DFT results

monoclinic CeCs2Br4Cl2 (C2/m, no. 12) by r2SCAN+rVV10 → ΔHf -2.13 eV/atom